Simulation summary

According to r2SCAN meta-GGA, a (010)-oriented K5H3F2 surface (C2/m, monoclinic) (7.7 Å slab) has an electron affinity χ of 0.5 eV.
At the HSE06 hybrid DFT level, the (100) surface of BeCN2 (I-4m2) (11.8 Å film) shows an electron affinity χ of 1.6 eV.
According to HSE06 hybrid DFT, a (11-20)-oriented MgCd3STe3 surface (R3m, rhombohedral) (8.9 Å slab) has an electron affinity χ of 3.6 eV.
At the GGA-PBEsol level, the (010) surface of Sr2SbSnP (P21/m) (17.6 Å film) shows an electron affinity χ of 3.5 eV.
According to DFT-LDA, a two-dimensional structure of ordered GeS0.5Te0.5 (Pmc21, orthorhombic) (4 ML) (remark: doubtful) has an electron affinity χ of 3.8 eV.
At the optB88-vdW level, a (100)-oriented Pb3Sn2S4Se surface (I4mm, tetragonal) (8.3 Å slab) (remark: doubtful: the cells may differ in a second way, such as a distortion that only some of them made, so their differences needn't come from the stated change) shows an electron affinity χ of 3.5 eV.
At the r2SCAN meta-GGA level, the (100) surface of NaCoNi2O6 (C2/m) (9.3 Å film) shows an electron affinity χ of 6.4 eV.
At the HISS+SOC level, a (010)-oriented LaInO3 surface (P21/m, monoclinic) (6.1 Å slab) shows an electron affinity χ of 1.9 eV.
According to HSE06 hybrid DFT, a (100)-oriented InAl4As3Sb2 surface (C2, monoclinic) (14.1 Å slab) has an electron affinity χ of 4.3 eV.
According to HSE06 hybrid DFT, the (110) surface of BeO (F-43m) (10.8 Å film) has an electron affinity χ of 1.0 eV. In experiments on BeO (P63mc), the electron affinity is 1.5 eV.
At the r2SCAN meta-GGA level, a two-dimensional structure of In2PbF4 (I4/mmm, tetragonal) (4 ML) shows an electron affinity χ of 3.6 eV.
At the BLYP level, a (001)-oriented LaBiO4 surface (C2/c, monoclinic) (10.3 Å slab) shows an electron affinity χ of 4.6 eV.
According to HSE12s, a neutral Hf vacancy (V_Hf) in a sheet of HfTi2Te6 (36-atom host supercell) (remark: doubtful) has an electron affinity χ of 5.1 eV.
According to HSE06 hybrid DFT, a (11-20)-oriented ZnHfN2 surface (P3m1, trigonal) (4.8 Å slab) has an electron affinity χ of 2.1 eV.
According to HSE06 hybrid DFT, a (11-20)-oriented Zr2N2Te surface (P63/mmc, hexagonal) (7.3 Å slab) has an electron affinity χ of 4.3 eV.
According to HSE06 hybrid DFT, a (010)-oriented K2AgVS4 surface (Fddd, orthorhombic) (12.8 Å slab) has an electron affinity χ of 3.4 eV.